Computed values

crystal & symmetry & system & theory & Sn isomer shift relative to CaSnO$_3$ or SnO$_2$ [mm/s] & Sn quadrupole splitting [mm/s] & electric field gradient V$_{zz}$ at Sn [×10²¹ V/m²] & asymmetry parameter of the electric field gradient at Sn \\
\hline
ScMgSn & P63/mmc & 119Sn Mössbauer spectrum & r2SCAN & 1.72 & -0.24 & 2.85 & 0.00 \\
Ca2Sn2As3 & C2/m & 119Sn Mössbauer spectrum & r²SCAN+rVV10 & 2.23 & 0.54 & -6.55 & 0.04 \\